Simulation summary

Calculations on a neutral Sr interstitial in Sr2GeO4 in I4/mmm (35-atom cell) with optB86b-vdW yield a calculated maximum gap around the Fermi energy of 2.042 eV and a calculated energy separation between the highest filled and lowest empty states of 1.594 eV.

With B3LYP, we obtain for a Nb atom occupying a vanadium lattice site in triclinic Ag$_2$VAsO$_6$ in #2 (substituted fraction x = 1/4) a calculated maximum gap around the Fermi energy of 3.155 eV and a calculated energy separation between the highest filled and lowest empty states of 3.155 eV.

Calculations on tetragonal LiAlTe$_2$ in #122 with HSEsol yield a calculated maximum gap around the Fermi energy of 2.968 eV and a calculated energy separation between the highest filled and lowest empty states of 2.968 eV.

With r²SCAN, we obtain for an I atom occupying a Br lattice site in tetragonal Cs$_2$PbGeBr$_6$ in #139 (substituted fraction x = 1/18) a calculated maximum gap around the Fermi energy of 1.395 eV and a calculated energy separation between the highest filled and lowest empty states of 1.395 eV.

With HSE06, we obtain for a Ge atom occupying an As lattice site in monoclinic AsOF in #9 (substituted fraction x = 1/12) a calculated maximum gap around the Fermi energy of 2.551 eV, a calculated energy separation between the highest filled and lowest empty states of 2.460 eV and a total magnetization of the cell of 1 Bohr magnetons.

With r²SCAN, we obtain for a Sb atom occupying a Si lattice site in orthorhombic Mg$_2$SiO$_4$ in #36 (substituted fraction x = 1/6) a calculated maximum gap around the Fermi energy of 2.389 eV and a calculated energy separation between the highest filled and lowest empty states of 0.631 eV. As measured, undoped Mg2SiO4 (forsterite, olivine, Pnma) has a band gap of 8.8 eV (approximate).

With rev-vdW-DF2, we obtain for SiO2 in P21/c a calculated maximum gap around the Fermi energy of 5.681 eV and a calculated energy separation between the highest filled and lowest empty states of 5.681 eV. Measurements on SiO2 (phase not stated) find a band gap of 9.0 eV (300 K).

Calculations on a sheet of Sn$_4$SSe$_7$ with HSE06 yield a calculated maximum gap around the Fermi energy of 1.618 eV and a calculated energy separation between the highest filled and lowest empty states of 1.618 eV.

With r²SCAN+D3(BJ), we obtain for a neutral vacant Cl site (site 2 of 3) in monoclinic MoS$_2$Cl$_3$ in #14 (cell size N$_{atoms}$ = 24) a calculated maximum gap around the Fermi energy of 0.845 eV and a calculated energy separation between the highest filled and lowest empty states of 0.845 eV.

With HSE06, we obtain for a Ru atom occupying a Pb lattice site in tetragonal PbTiO$_3$ (substituted fraction x = 1/8) a calculated maximum gap around the Fermi energy of 2.469 eV, a calculated energy separation between the highest filled and lowest empty states of 2.469 eV, a total magnetization of the cell of 2 Bohr magnetons and a largest atomic spin magnetic moment of 1.440 Bohr magnetons.

With HSE06, we obtain for Pb substituting for La in MgLa2TiO6 in P21/c (1 in 8) a calculated maximum gap around the Fermi energy of 2.768 eV, a calculated energy separation between the highest filled and lowest empty states of 1.120 eV, a total magnetization of the cell of 1 Bohr magnetons and a largest atomic spin magnetic moment of 0.181 Bohr magnetons.

With GGA-PBEsol, we obtain for Zn substituting for Cd (site 1 of 3) in MgCd3S4 in P3m1 (1 in 12) a calculated maximum gap around the Fermi energy of 1.442 eV and a calculated energy separation between the highest filled and lowest empty states of 1.442 eV.

With RS-DDH+SOC, we obtain for triclinic KHSe$_3$ in #2 a calculated maximum gap around the Fermi energy of 1.492 eV and a calculated energy separation between the highest filled and lowest empty states of 1.492 eV.

With HSE06, we obtain for an Al atom occupying a Tl lattice site (site 1 of 2) in rhombohedral TlInBr$_3$ in #146 (substituted fraction x = 1/6) a calculated maximum gap around the Fermi energy of 2.226 eV and a calculated energy separation between the highest filled and lowest empty states of 2.226 eV.

Calculations on a neutral Mg antisite on the Hf site in rhombohedral MgY$_2$HfO$_6$ in #146 (cell size N$_{atoms}$ = 40) with HSE06 (remark: doubtful: the run may have ended in a false, metastable or unconverged electronic or spin state) yield a calculated maximum gap around the Fermi energy of 5.346 eV, a calculated energy separation between the highest filled and lowest empty states of 0.000 eV and a largest atomic spin magnetic moment of 0.292 Bohr magnetons.

Calculations on a Pb atom occupying a Na lattice site (8-fold site) in orthorhombic Na$_2$PtSe$_2$ in #36 (substituted fraction x = 1/12) with vdW-DF-C09 yield a calculated maximum gap around the Fermi energy of 0.859 eV and a calculated energy separation between the highest filled and lowest empty states of 0.000 eV.

Calculations on an O atom occupying a S lattice site (next to 1 Ag, 2 Sc and 1 Zr) in orthorhombic ScAgZrS$_4$ in #74 (substituted fraction x = 1/16) with HSE03 yield a calculated maximum gap around the Fermi energy of 1.295 eV and a calculated energy separation between the highest filled and lowest empty states of 1.295 eV.

Calculations on a Ge atom occupying an As lattice site in monoclinic BaZrAs$_2$O$_8$ in #12 (substituted fraction x = 1/8) with HSE06 yield a calculated maximum gap around the Fermi energy of 3.286 eV, a calculated energy separation between the highest filled and lowest empty states of 2.598 eV, a total magnetization of the cell of 1 Bohr magnetons and a largest atomic spin magnetic moment of 0.795 Bohr magnetons.

With SCAN, we obtain for a sheet of InAlSe3 a calculated maximum gap around the Fermi energy of 1.497 eV and a calculated energy separation between the highest filled and lowest empty states of 1.497 eV.

With TPSS, we obtain for a neutral Mg interstitial in MgCu2SiS2Se2 in C2 (32-atom cell) a calculated maximum gap around the Fermi energy of 0.903 eV and a calculated energy separation between the highest filled and lowest empty states of 0.903 eV.

Calculations on a Ce atom occupying a Pu lattice site in orthorhombic Na$_3$PuO$_4$ in #69 (substituted fraction x = 1/4) with HSE06 (remark: doubtful) yield a calculated maximum gap around the Fermi energy of 1.134 eV.

With HSE06, we obtain for a neutral Se-on-Sb antisite in a sheet of Bi4Sb2SeTe8 (30-atom cell) a calculated maximum gap around the Fermi energy of 0.485 eV and a calculated energy separation between the highest filled and lowest empty states of 0.000 eV.

Calculations on a neutral Al antisite on the In site (site 4 of 4) in triclinic In$_4$Al$_2$P$_5$Sb in #1 (cell size N$_{atoms}$ = 48) with HSE06 yield a calculated maximum gap around the Fermi energy of 1.313 eV and a calculated energy separation between the highest filled and lowest empty states of 1.313 eV.

Calculations on B substituting for Sb in rhombohedral Sb2Te3 in R-3m (1 in 14) with CAM-B3LYP yield a calculated maximum gap around the Fermi energy of 2.866 eV and a calculated energy separation between the highest filled and lowest empty states of 2.866 eV. In experiments on undoped Sb2Te3 (R-3m), the band gap is 0.3 eV (300 K).

With AM05, we obtain for a neutral Sr antisite on the Te site in monoclinic SrTeO$_4$ in #15 (cell size N$_{atoms}$ = 24) (remark: doubtful) a calculated maximum gap around the Fermi energy of 1.202 eV.

Calculations on orthorhombic K$_2$BaCuN$_6$O$_{12}$ in #69 with HSE06 yield a calculated maximum gap around the Fermi energy of 2.710 eV, a calculated energy separation between the highest filled and lowest empty states of 2.710 eV and a largest atomic spin magnetic moment of 0.669 Bohr magnetons.

With EV93, we obtain for a neutral vacant O site in rhombohedral MgNiO$_3$ in #148 (cell size N$_{atoms}$ = 40) a calculated maximum gap around the Fermi energy of 0.502 eV and a calculated energy separation between the highest filled and lowest empty states of 0.502 eV.

With r²SCAN, we obtain for a S atom occupying a Cl lattice site in tetragonal Cu$_2$Te$_2$O$_5$Cl$_2$ in #81 (substituted fraction x = 1/8) (remark: not the ground state) a calculated maximum gap around the Fermi energy of 0.611 eV and a calculated energy separation between the highest filled and lowest empty states of 0.611 eV.

Calculations on trigonal MgZn$_7$S$_4$Se$_4$ in #156 with GGA-PBEsol yield a calculated maximum gap around the Fermi energy of 1.486 eV and a calculated energy separation between the highest filled and lowest empty states of 1.486 eV.

Calculations on cubic Rb$_2$NaTlF$_6$ in #225 with optB88-vdW yield a calculated maximum gap around the Fermi energy of 3.767 eV and a calculated energy separation between the highest filled and lowest empty states of 3.767 eV.

Calculations on Hg substituting for Cd in Cu2CdSiSe4 in Pmn21 (1 in 4) with r²SCAN yield a calculated maximum gap around the Fermi energy of 0.624 eV and a calculated energy separation between the highest filled and lowest empty states of 0.624 eV.

Calculations on Ag substituting for Cd (site 2 of 2) in CdZn2S3 in Cm (1 in 6) with r²SCAN (remark: doubtful: the moment doesn't fit the electron count, so bands are partly filled on this k-mesh) yield a calculated maximum gap around the Fermi energy of 1.863 eV and a calculated energy separation between the highest filled and lowest empty states of 0.000 eV.